ωB97X-D3(BJ) predicts that the gas-phase reaction MoCp2 + Si(OH)(CH3)(OSiH3)2 → MoH(OSi(CH3)(OSiH3)2)Cp2 (second reactant: a molecular model of a silanol beside a methyl; surface modeled: a low-k organosilicate) has a Hirshfeld charge on Mo in the product of 0.51 e.